Computed values

Calculations on SrMg2Zn2Ge2 [R-3m] with r2SCAN yield a plasma energy ħω_p of 3.57 eV, a Fermi velocity v_F (rms) of 7.27 ×10⁵ m/s, a ρ_0 × λ of 30.4 ×10⁻¹⁶ Ω m², a minimum unscreened plasma frequency of 2.68 eV, a largest principal plasma frequency of 3.94 eV and a product of bulk resistivity and mean free path (ρ_0λ) along the optimal axis of 26.2 ×10⁻¹⁶ Ω m².
Calculations on YNi5Sn2 [Immm] with r2SCAN yield an imaginary part of the interband dielectric function at 3 eV of 11 and an imaginary part of the interband dielectric function at 5 eV of 8.4.
Calculations on monoclinic Br2 Cl2 Nb1 O1 Rb1 [C2] with r2SCAN+rVV10 yield a per-atom electron population of the occupied Br(4p) states of 5.4, a normalized first moment of the occupied Br 4p projected density of states about the VBM of -1.14 eV, a per-atom electron population of the occupied Cl(3p) states of 5.4 and a normalized first moment of the occupied Cl 3p projected density of states about the VBM of -1.82 eV.
With r2SCAN, we obtain for orthorhombic B4 Gd1 V1 [Pbam] a d_NN(B–B) of 1.76 angstrom, a d_NN(V–B) of 2.29 angstrom and a d_NN(Gd–B) of 2.64 angstrom.